Task: estimate the r2SCAN meta-GGA result for tetragonal PdRhYSi2 in I-4m2.
Answer: interband ε2 (0.5 eV) 60, interband ε2 (0.75 eV) 47, interband ε2 (1 eV) 33, interband ε2 (1.25 eV) 29, interband ε2 (1.5 eV) 24 and interband ε2 (2 eV) 13

Q: What does r2SCAN meta-GGA give for orthorhombic SnNi2Sr in Pmma?
A: The interband ε2 (3 eV) is 7.2 and the interband ε2 (5 eV) is 5.2.

Q: What does r2SCAN meta-GGA give for SrIrPdAl5 in Imm2?
A: The interband ε2 (3 eV) is 9.6 and the interband ε2 (5 eV) is 6.9.

Q: What does r2SCAN meta-GGA give for cubic In2Zn in Fm-3m?
A: The interband ε2 (3 eV) is 11 and the interband ε2 (5 eV) is 1.8.

Q: What does r2SCAN meta-GGA give for tetragonal RhRuVGe in I-4m2?
A: The interband ε2 (0.5 eV) is 56, the interband ε2 (0.75 eV) is 32, the interband ε2 (1 eV) is 21, the interband ε2 (1.25 eV) is 22, the interband ε2 (1.5 eV) is 27 and the interband ε2 (2 eV) is 33.

Task: estimate the r²SCAN+rVV10 result for tetragonal Sn2InBiTe4 in I-4m2.
Answer: interband ε2 (3 eV) 13 and interband ε2 (5 eV) 2.6

Task: estimate the r2SCAN meta-GGA result for tetragonal MnZr2Sc in I4/mmm.
Answer: interband ε2 (3 eV) 11 and interband ε2 (5 eV) 6.2

Task: estimate the r2SCAN meta-GGA result for Sr2Au4SnSi3 in P-4m2.
Answer: interband ε2 (3 eV) 12 and interband ε2 (5 eV) 5.9